Simulation summary

Within r2SCAN molecular dynamics, one impact of a neutral 5 eV H atom on amorphous SiO2 with 1.4 free OH per nm² (incident along the normal, on a line that passes 0.34 Å from O 0.6 Å below the top and 1.46 Å from Si 1.2 Å below the top, slab at 0 K) (remark: one trajectory, not a mean; a learned potential made the glass) is found to have a final KE of the retained atoms (t = 80 fs) of 0.50 eV, a potential energy change at the end of the simulation (80 fs) of 0.48 eV and an E_diss (damping into the surrounding solid, end of the 80 fs run) of 0.02 eV.

Within scalar-relativistic ωB97M-V, a free pair of neutral boron and silicon atoms (lowest-lying state found, measured from the free-atom dissociation limit) (remark: not checked against measurements) is found to have an energy relative to the separated atoms at R = 0.07 Å of 9136.5 eV, an energy relative to the separated atoms at R = 0.1 Å of 5437.9 eV, an energy relative to the separated atoms at R = 0.125 Å of 3822.7 eV, an energy relative to the separated atoms at R = 0.15 Å of 2824.1 eV, an energy relative to the separated atoms at R = 0.2 Å of 1717.5 eV and an energy relative to the separated atoms at R = 0.25 Å of 1146.6 eV.

Within r2SCAN meta-GGA, a Zn atom (bonded to 4 O; 3.88 Å from the defect) at an O vacancy holding one H (charge +1; as H on metal; the missing O was bonded to 3 In and 1 Zn; nearest metals Zn at 1.9 Å, In at 2.2 Å, In at 2.3 Å, In at 2.7 Å and Zn at 3.6 Å) in a-InGaZnO (In:Ga:Zn = 1:1:2) (remark: such values missed their lab check; a learned potential made the glass; includes a lasting rearrangement of the glass) is found to have a ⁶⁷Zn quadrupolar coupling constant C_Q of 21.1 MHz and an EFG asymmetry parameter η of 0.70.

Within ωB97X-D3(BJ), gaseous SnF (name: tin monofluoride) is found to have a ZPE of 0.036 eV and an ω_harm of 585 cm⁻¹.

Within r2SCAN meta-GGA, a freestanding (110) thin film (t = 1.13 nm) of CoSi2 (space group Fm-3m) (6 atomic planes, ordered array of 5 F adatoms per nm² on the upper surface) is found to have a relaxed interlayer distance between layers 1 and 2 from the top of 1.777 angstrom, a relaxed interlayer distance between layers 2 and 3 from the top of 1.882 angstrom and a relaxed interlayer distance between layers 3 and 4 from the top of 1.870 angstrom.

An O atom (bonded to 4 In; 3.50 Å from the defect) at interstitial H (charge -1; as a hydroxyl; nearest metals In at 2.6 Å, In at 2.6 Å, Zn at 2.7 Å, In at 2.8 Å and In at 2.8 Å) in a-InGaZnO (In:Ga:Zn = 4:1:1) was studied in HSE06 on r2SCAN geometries (remark: such values missed their lab check; a learned potential made the glass; metals trap two of the electrons, and in HSE06 such forms are almost never as stable as charge +1; the sign means little, as η is near 1), where its nuclear quadrupole coupling constant C_Q of ¹⁷O equals -2.78 MHz.

Within HSE06 + transition-state theory with a kT/h prefactor, an ordinary near-interfacial Si–Si bond in a SiO2-on-Si0.75Ge0.25(001) stack (Si0.75Ge0.25 strained to a_∥ = a_Si) (1.6 Å into the Si0.75Ge0.25 from interface 1, total charge 0, reaction: Si-Si + HCl → Si-Cl + H-Si) (remark: one path at one site in one model; more than one step, with one saddle converged; not checked against measurements) is found to have a log10 k_f (k_f in s⁻¹, ZPE-corrected) at 125 °C of -4.8, a log10 k_f (k_f in s⁻¹, ZPE-corrected) at 400 °C of 2.7, a log10(k_rev/s⁻¹) with zero-point energy correction at 125 °C of 1.5 and a log10(k_rev/s⁻¹) with zero-point energy correction at 400 °C of 6.4.

Zr(CH3)Cp2 adsorbed on Si-terminated ZrSi2(021) (axes c < a < b) was studied in rev-vdW-DF2 (remark: this method missed its lab check), where its ΔE_f (vs. Zr(s), CH4(g), H2(g)) equals 8.77 eV.

full-Heusler PbPd2Y (relaxed using the r2SCAN functional) was studied in r2SCAN + SOC + Boltzmann transport with a constant relaxation time (remark: the same calculation in r2SCAN missed its lab check on Hall coefficients for a constant mean free path; the lattice has imaginary phonons at 295 K in one or more functionals), where its ordinary low-field Hall coefficient R_H at 295 K (negative for electrons) equals 3.21 ×10⁻¹⁰ m³/C.

A Zn atom (bonded to 4 O; 3.19 Å from the defect) at an O vacancy holding two H (charge +2; as one H on metal and a hydroxyl; the missing O was bonded to 4 In and 1 Zn; nearest metals Zn at 2.0 Å, In at 2.3 Å, In at 2.6 Å, In at 2.7 Å and In at 2.8 Å) in a-InZnO (In:Zn = 5:1) was studied in r2SCAN meta-GGA (remark: such values missed their lab check; a learned potential made the glass), where its ⁶⁷Zn quadrupolar coupling constant C_Q equals -22.5 MHz and its EFG asymmetry parameter η equals 0.70.

CHNCH2CH2N* dissociation into NCH2CH2N* and CH* on the Al/Ni-terminated NiAl(110) surface was studied in rev-vdW-DF2 (remark: not checked against measurements), where its reaction energy with each species adsorbed separately equals -0.17 eV.

wurtzite Al0.67Sc0.33N with Zn on 2.08% of the cation sites and Ti on 2.08% of the cation sites (stress-free, one quasi-random Al30Sc16TiZnN48 cell, single domain) was studied in r2SCAN+rVV10, where its clamped-ion piezoelectric constant e33 equals -0.53 C/m2, its e33 (internal-strain contribution) equals 3.19 C/m2 and its clamped-ion elastic constant C33 equals 358 GPa.

Within r2SCAN+rVV10, Rh_4 on β-Si3N4(10-10) (4.5 NH2 nm⁻² and 4.5 NH nm⁻²) (most favorable adsorption geometry found, cluster unreacted with the surface) (remark: this method missed its lab check; may include a change of the surface itself; an atom lies within the surface) is found to have an E/atom above the bulk metal of 2.50 eV, a cohesive energy per atom of the adsorbed cluster, including its bonding to the surface, vs. free atoms (positive = bound) of 3.29 eV and an E_frag (2 + 2 atoms, fragments adsorbed) of 3.55 eV.

Within ωB97M-V/SMD//B3LYP-D4, the aqueous cleavage of the Ti-N bond of Ti(OOH)(OH)2-NHTi(OH)3 (a cluster model of titanium nitride in peroxide) by F⁻ (pathway with the entering group first bound to the metal, at 1 M etchant with 3 more explicit waters) (remark: this method missed its lab check; the change with temperature is unreliable; the metal has fewer neighbors than in many solids, so may react far more easily than its film; the metal may hold too few waters; ωB97M-V's barriers on metals are below measured ones; forms with a further bridge, which can be much lower, were left out) is found to have an activation free energy at 80 °C (largest rise from the reactants or any earlier minimum) of 47.6 kJ/mol and a log10 of the pseudo-first-order Eyring rate constant per bond in s⁻¹ at 80 °C and 1 mol/L etchant of 5.8.

rock-salt ScBi (space group Fm-3m) (r2SCAN structure) was studied in HSE06 hybrid DFT (remark: without dispersion, so weakly bound layers or chains may lie too far apart), where its ballistic conductance per unit area across the (001) plane equals 0.120 ×10¹⁵ S/m², its ballistic conductance per unit area across the (110) plane equals 0.123 ×10¹⁵ S/m² and its ballistic conductance per unit area across the (111) plane equals 0.125 ×10¹⁵ S/m².

Within unimolecular rate theory on CCSD(T)//PBE0-D3(BJ), gaseous SiCl3OC(CH3)(CHC(CH3)(O)) (10 Pa in N2 carrier gas at 100 Pa) (remark: the same calculation in ωB97M-V missed its lab check on main-group rates; faster routes may be missing) is found to have a log10 of the total rate of unimolecular breakdown in one step, in s⁻¹, at 100 °C of -28.0, a log10 of the total rate of unimolecular breakdown in one step, in s⁻¹, at 200 °C of -18.8, a log10 of the total rate of unimolecular breakdown in one step, in s⁻¹, at 300 °C of -12.8, a log10 of the total rate of unimolecular breakdown in one step, in s⁻¹, at 400 °C of -8.3 and a temperature at which the total single-step unimolecular decomposition rate constant reaches 0.01 s⁻¹ of 600 °C.

a free-standing (001) slab of nonpolar orthorhombic (Pbcn) Hf0.5Zr0.5O2 with 6 cation layers (orientation given in the axes of a 5.0 × 5.7 × 5.2 Å cell, Hf planes alternating with Zr planes, 2 H2O per surface, in-plane cell area 28 Å²) was studied in LDA on r2SCAN+rVV10 geometries (remark: not checked against measurements), where its relative energy (references: bulk monoclinic P21/c and free H2O, 0 K) equals 19.7 meV per cation and its parent-crystal ΔE vs. bulk monoclinic (P21/c) equals 194.3 meV per cation.

Within ωB97M-V/SMD//B3LYP-D4, the aqueous cleavage of the Ge-O bond of GeH2(GeH3)-OH (a cluster model of germanium) by F⁻ (3 extra explicit H2O, [etchant] = 1 M, associative pathway) (remark: this method missed its lab check; the change with temperature is unreliable; rough, as its top isn't a saddle) is found to have an activation free energy at 80 °C (largest rise from the reactants or any earlier minimum) of 88.8 kJ/mol and a log10 of the pseudo-first-order Eyring rate constant per bond in s⁻¹ at 80 °C and 1 mol/L etchant of -0.3.

C on Al's site next to N on O's site in α-Al2O3 (space group R-3c) (charge -1, spin 1/2, about C1 symmetry, nucleus: Al with 5 O at 1.76 to 2.08 Å and 1 N at 1.99 Å, 2.96 Å from the atom with the most spin) was studied in HSE06 hybrid DFT (remark: this charge is never the stable one; the isotropic part lacks core polarization), where its principal ²⁷Al hyperfine coupling of smallest magnitude equals 62.9 MHz, its intermediate-magnitude principal value of the ²⁷Al hyperfine tensor equals 63.2 MHz and its largest-magnitude principal value of the ²⁷Al hyperfine tensor equals 74.6 MHz.

Within r2SCAN+rVV10 with HSE06 band edges, a W substitutional on In in zinc blende InSb (μ_i = μ_i(pure element) for every species) (remark: an unsure finite-size correction; not checked against measurements) is found to have a ΔH_f (E_F = E_VBM + E_g/2) of 3.56 eV and a lowest-formation-energy charge state at midgap of 1 e.

Within ωB97M-V/SMD//B3LYP-D4, the HF + Si(OH)(OSiH3)2(NHSiH3) reaction yielding SiH3(NH2) + SiF(OH)(OSiH3)2 in water (non-ionized species at 1 mol·L⁻¹ in pure water, solvent not modeled explicitly) (remark: checked against only a few measurements; the continuum hydrates HF too weakly) is found to have a Δ_rG(25 °C) of -66.9 kJ/mol and a Δ_rE (electronic) of -57.8 kJ/mol.

the [Pd(SO4)(H2O)3] species in an aqueous medium (square planar, singlet, ligand bound by 1 sulfuryl O; ligand, in any protonation state: sulfate) was studied in ωB97M-V/SMD//B3LYP-D4 with no outer waters, where its Pd partial atomic charge (IAO) equals 1.04 e, its Σq_IAO over the SO4 ligand equals -1.55 e, its average intrinsic atomic orbital (IAO) charge per coordinated water molecule equals 0.17 e and its IAO charge on the most positive H equals 0.451 e.

Within HSE06 hybrid DFT, HgMg2 (space group Pnma) (r2SCAN-relaxed structure, b < a < c) is found to have a ballistic conductance per unit area across the (001) plane of 0.586 ×10¹⁵ S/m², a ballistic conductance per unit area across the (100) plane of 0.584 ×10¹⁵ S/m², a ballistic conductance per unit area across the (010) plane of 0.557 ×10¹⁵ S/m², a ballistic conductance per unit area across the (110) plane of 0.611 ×10¹⁵ S/m², a ballistic conductance per unit area across the (101) plane of 0.583 ×10¹⁵ S/m² and a ballistic conductance per unit area across the (011) plane of 0.586 ×10¹⁵ S/m².

a free pair of neutral potassium and nickel atoms (lowest electronic state found, unrestricted calculation) was studied in scalar-relativistic r2SCAN, where its expectation value of the S² operator with the atoms 0.2 Å apart equals 3.77, its expectation value of the S² operator with the atoms 0.25 Å apart equals 0.75, its expectation value of the S² operator with the atoms 0.3 Å apart equals 0.76, its expectation value of the S² operator with the atoms 0.35 Å apart equals 0.76, its expectation value of the S² operator with the atoms 0.4 Å apart equals 0.76 and its expectation value of the S² operator with the atoms 0.45 Å apart equals 3.75.